[HSE] HfSiO4 in I41/amd, interstitial N (remark: the guest may have taken a host atom's site; this charge state isn't settled): nearest-neighbor N-O distance (charge state +5) = 1.22 angstrom